{"compound": "inverse spinel magnesium gallate", "space_group": "Imma, No. 74", "system": "-2.4% [010] uniaxial strain", "method": "PBE+D3(BJ)", "electron effective mass [m_e]": 0.27}
{"compound": "AlB₂N₃", "space_group": "Cmc2₁, No. 36", "system": "at 16 GPa", "method": "DFT (PBE)", "electron effective mass [m_e]": 0.86}
{"compound": "tetragonal BTO", "method": "GLLB-SC", "electron effective mass [m_e]": 0.80, "expt.": "electron mass = 6.5 m_e (n-type)"}
{"compound": "BaPbZr₂O₆", "space_group": "Pmm2, No. 25", "system": "uniaxially strained by +1.6% along [001], zero transverse strain", "method": "DFT (PBEsol)", "electron effective mass [m_e]": 0.68}
{"compound": "alpha-quartz-type aluminium phosphate", "system": "uniaxially strained by +3% along [112̄0], zero transverse strain", "method": "DFT (PBEsol)", "electron effective mass [m_e]": 0.52}
{"compound": "MgZnSn2O6", "space_group": "Pm", "system": "+1% uniaxial strain along [010]", "method": "DFT (PBEsol)", "electron effective mass [m_e]": 0.15}
{"compound": "ferruccite (sodium fluoroborate)", "system": "shear strain of +2.4% between the [010] and [001] directions", "method": "DFT (PBEsol)", "electron effective mass [m_e]": 0.64}
{"compound": "GeSc₂Te₄", "space_group": "I4̄m2, No. 119", "method": "r2SCAN meta-GGA", "electron effective mass [m_e]": 0.46}
{"compound": "Sb₂AsPO₈", "space_group": "C2, No. 5", "method": "DFT (PBEsol)", "electron effective mass [m_e]": 0.98}
{"compound": "Sc2Ge2Te5", "space_group": "P-3m1", "method": "rev-vdW-DF2", "electron effective mass [m_e]": 0.47}
{"compound": "MgCd₂Te₃", "space_group": "P3m1, No. 156", "system": "+2.4% [112̄0] uniaxial strain", "method": "DFT (PBEsol)", "electron effective mass [m_e]": 0.09}
{"compound": "K₂SnGeO₄", "space_group": "C2, No. 5", "method": "DFT (PBEsol)", "electron effective mass [m_e]": 1.20}
{"compound": "Ba₃ZrTi₂O₉", "space_group": "Pmm2, No. 25", "system": "at 16 GPa", "method": "RPBE", "electron effective mass [m_e]": 0.79}
{"compound": "KMgSb", "space_group": "P4/nmm", "system": "-3% biaxial strain in the (110) plane", "method": "DFT-LDA", "electron effective mass [m_e]": 0.27}
{"compound": "Cr₂O₃ (chromium(III) oxide)", "space_group": "R3̄c, No. 167", "system": "+2% equibiaxial strain in (101̄0), other strain components zero", "method": "r2SCAN meta-GGA", "remark": "doubtful", "electron effective mass [m_e]": 2.33}
{"compound": "rocksalt barium monoxide", "system": "at 4 GPa", "method": "r2SCAN meta-GGA", "electron effective mass [m_e]": 0.47, "expt.": "BaO (phase not stated) at ambient pressure: electron mass = 0.59 m_e (600 K, Hall mobility)"}
{"compound": "Sc4InN5", "space_group": "R-3m", "method": "DFT-LDA", "electron effective mass [m_e]": 0.36}
{"compound": "hexagonal gallium(III) phosphide", "system": "uniaxially strained by +2.4% along [112̄0], zero transverse strain", "method": "PW91", "electron effective mass [m_e]": 0.18, "expt.": "unstrained GaP (F-43m): electron mass = 0.35 m_e (298 K)"}
{"compound": "KLiTa2O6", "space_group": "R3", "system": "+3% uniaxial strain along [0001]", "method": "DFT (PBEsol)", "electron effective mass [m_e]": 0.73}
{"compound": "In₈HfSiO₁₆", "space_group": "P1̄, No. 2", "system": "at 6 GPa", "method": "DFT (PBEsol)", "electron effective mass [m_e]": 0.23}
{"compound": "Ge5Si9", "space_group": "R3m", "system": "-1.5% biaxial strain in the (10-10) plane", "method": "DFT (PBE)", "remark": "doubtful: the gap is so narrow that the bands may be inverted", "electron effective mass [m_e]": 0.29}
{"compound": "CsBiF4", "space_group": "R-3m", "method": "DFT (PBEsol)", "remark": "doubtful", "electron effective mass [m_e]": 1.23}
{"compound": "Y₂Ga₂AlInN₆", "space_group": "P1, No. 1", "system": "-0.75% [001] uniaxial strain", "method": "DFT-LDA", "electron effective mass [m_e]": 0.38}
{"compound": "Ba₂BiTaO₆", "space_group": "Amm2, No. 38", "method": "DFT (PBEsol)", "remark": "doubtful", "electron effective mass [m_e]": 7.18}
{"compound": "GaScO₃", "space_group": "R3c, No. 161", "method": "AM05", "electron effective mass [m_e]": 0.48}
{"compound": "W₂Mo₂STe₇", "space_group": "Pm, No. 6", "system": "uniaxially strained by +2% along [100], zero transverse strain", "method": "rev-vdW-DF2", "electron effective mass [m_e]": 0.66}
{"compound": "LaBi₂O₄Cl", "space_group": "P4/mmm, No. 123", "system": "using the YBi₂O₄Cl cell parameters", "method": "PBE+U", "electron effective mass [m_e]": 0.27}
{"compound": "monoclinic GaAlO₃", "system": "(001)-plane biaxial strain: -3%", "method": "vdW-DF2", "electron effective mass [m_e]": 0.34}
{"compound": "ZnBAlS₄", "space_group": "I4̄, No. 82", "method": "DFT-LDA", "electron effective mass [m_e]": 0.69}
{"compound": "LaAuTi₂O₆", "space_group": "P4/mmm, No. 123", "method": "DFT (PBEsol)", "electron effective mass [m_e]": 0.40}
{"compound": "Mg₃Ti₂O₇", "space_group": "Cmc2₁, No. 36", "method": "mBJ", "remark": "doubtful", "electron effective mass [m_e]": 2.37}
{"compound": "SrSnS₃", "space_group": "Pnma, No. 62", "system": "+1.5% [100] uniaxial strain", "method": "DFT (PBE)", "electron effective mass [m_e]": 0.56}